Calculated properties

hexagonal MnCoSi was studied in r²SCAN, where its strain at the best match to Si(111) that keeps its symmetry equals 2.1 %, its smallest cell that fits Si(111) within 2% equals 167 Å², its strain at the best simple match to Si(111) that keeps its symmetry equals 2.1 % and its strain at the best simple match to Si(111) equals 2.1 %.

Within r²SCAN, Ge1 Mn2 Ni3 (No. 123) is found to have a strain at the best match to Si(001) that keeps its symmetry of 0.6 %, a smallest cell that fits Si(001) within 2% of 15 Å², a strain at the best simple match to Si(001) that keeps its symmetry of 0.6 % and a strain at the best simple match to Si(001) of 0.6 %.